## In4AlN2As3 in R3m, (11-20) surface, 3.9 Å film
HSE12 results
theoretical minimum direct band gap: 2.753 eV

## orthorhombic AgHS in #39, two-dimensional (2D) nanosheet, 2 layers thick
GW (G₀W₀@r2SCAN) results
theoretical minimum direct band gap: 3.576 eV

## Sr2OPo in P4/nmm, (001) surface, 9.5 Å film
rev-vdW-DF2 results
theoretical minimum direct band gap: 1.991 eV

## monoclinic Ge3As2P in #12, two-dimensional (2D) nanosheet, 2 layers thick
HSE06+D3(BJ) results
theoretical minimum direct band gap: 1.734 eV
hole eff. mass (directional harmonic avg.): 0.885 m_0

## cubic Cs2NaAlF6(110) surface, thickness t = 9.1 Å
HSE results
theoretical minimum direct band gap: 7.045 eV

## orthorhombic Ca3InN3(001) surface in #63, thickness t = 10.0 Å
HSE results
theoretical minimum direct band gap: 1.124 eV

## Cs2PbCl2Br2 in I4/mmm
vdW-DF3-opt1 results
theoretical minimum direct band gap: 2.479 eV

## ZnSiO3 in Pnc2
HSE results
theoretical minimum direct band gap: 5.020 eV

## InAl3P2Sb2 in P3m1
LDA results
theoretical minimum direct band gap: 0.258 eV

## CdSn4Se5 in I4/m, (110) surface, 13.2 Å film
HSE results
theoretical minimum direct band gap: 1.167 eV

## orthorhombic CdS in #59
HSE results
theoretical minimum direct band gap: 2.169 eV
lab value: CdS (P63mc): band gap 2.4 eV (bulk)

## Sr2MgSb2 in Cmc21, (010) surface, 8.8 Å film
GGA-PBEsol results
theoretical minimum direct band gap: 0.832 eV